First-principles data

HfTi3Si4 (Pmmm), at 5 GPa by r²SCAN → computed electronic band gap 0.0 eV